Calculated properties

Within PBEsol, the Σ3 (11-1)/(-1-15)[1-10] asymmetric tilt grain boundary in rock-salt ZrN (remark: not checked against measurements; a lower structure may exist) is found to have a grain-boundary energy, γGB of 2.442 J/m2. Within B2GP-PLYP-D3(BJ)//ωB97X-D3(BJ), gaseous AlMe(AsH3) (name: (arsine)(methyl)aluminium) (remark: not checked against measurements; more diffuse functions might bind the anion more; the ion is at best metastable) is found to have an adiabatic electron affinity (EA_a) of 0.04 eV and a negative-ion vertical detachment energy of 0.26 eV. Within rev-vdW-DF2, decomposition of adsorbed Mo(CH₂CHCH₂)(CO) to adsorbed Mo(CO) and adsorbed CH₂CHCH₂ on the Mo(321) surface is found to have a dTS(Mo-C), breaking bond of 3.17 Å, a ν_imag of the transition state (magnitude, slab frozen) of 80 cm^-1, a q_Bader(ads) at the TS of -2.10 e and a zero-point energy contribution to the forward activation barrier of -0.03 eV. Hᵢ-N_C in 4H-SiC (C_k site, net magnetic moment 0 μB when the charge is +2 and 1 μB when it is +1) was studied in HSE06 (remark: it has rearranged away from the named sites; one charge is never the lowest (negative U); the pair isn't bound at some charges), where its mass-weighted displacement ΔQ between charge states +2 and +1 equals 1.69 amu^½ Å and its largest single-atom relaxation between charge states +2 and +1 equals 1.17 Å. low-density a-InGaZnO₄ (5.53 g/cm³) with interstitial H (average over sites) was studied in DD-PBE0 + transition-state theory with r²SCAN prefactors (remark: a learned potential made the glass; not checked against measurements; in r2SCAN it would probably ionise first at some sites), where its log10 k_hop(100 °C) in s⁻¹, minimum-Ea H migration between metal cations, defect charge -1 equals 0.6, its log10 k_hop(250 °C) in s⁻¹, minimum-Ea H migration between metal cations, defect charge -1 equals 4.2 and its log10 k_hop(400 °C) in s⁻¹, minimum-Ea H migration between metal cations, defect charge -1 equals 6.1. Within r2SCAN, an In atom (neighbours O at 2.03, 2.10, 2.16, 2.20 and 2.25 Å; nearest metal In at 3.32 Å; 2.56 Å from the defect) at interstitial H (charge +1; as a hydroxyl; nearest metals In at 2.6 Å, In at 2.7 Å, In at 2.8 Å, In at 2.9 Å and In at 3.1 Å) in a-In₂O₃ (remark: not checked against measurements; a learned potential made the glass; without the cell's charged background, about 0.2 eV higher per unit of positive charge; with the core hole its sign may differ) is found to have an initial-state In 1s core-level binding energy shift relative to the In average in the defect-free film of 0.31 eV and an initial-state In 1s core-level shift (CLS) from the same atom's binding energy in the pristine structure of 0.47 eV. Ir thermal ALD on Ir(111) with IrCl₃ as the precursor and B₂H₆ as the co-reactant (doses: 10 Pa for 2 s then 100 Pa for 10 s, with 5 s purges) was studied in a mean-field microkinetic model on RPBE//rev-vdW-DF2 (worse than guessing on published processes) (remark: this model missed its lab check; saturation is unsure, as dense layers rebuild the surface; unlimited, CVD-like growth from an endless supply of gas, with solid IrB favoured), where its net per-cycle Ir growth at 200 °C equals 0.40 atoms/nm². Within optB88-vdW//r²SCAN+rVV10, tricarbonyl(trimethylenemethane)ruthenium adsorbed on a full inhibitor layer of benzaldehyde (bound by benzaldehyde → C7H5O* + ½ H2; 2.5 per nm²), less one molecule per cell, on pristine Ru(0001) (supercell area of 1.57 nm²) (remark: not checked against measurements; it binds more strongly between the inhibitors) is found to have a molecular adsorption energy (negative if bound) of -0.87 eV.